Simulation summary

compound; symmetry; theory; ΔEf [eV/atom]; expt.
Mn₉YSi₄; I4/mcm, #140; r²SCAN; -0.34; -
Al₃Ag₈; C2/m, #12; r²SCAN; -0.03; -
InLiKCl₅; C2/c, #15; r²SCAN+rVV10; -1.83; -
Sr2Bi2Te5; P-3m1; r²SCAN+rVV10; -1.02; -
Ca2AuZn; Amm2; r²SCAN; -0.56; -
manganese metavanadate (MnV₂O₆); C2/m, #12; r²SCAN+U; -2.33; formation enthalpy = -477.9 kcal/mol (powder, 298.15 K, from the elements, solution calorimetry)
UY₂Li₂Se₆; C2/m, #12; r²SCAN+rVV10; -1.81; -
VK₃Te₄; I4̄3m, #217; r²SCAN+rVV10; -0.87; -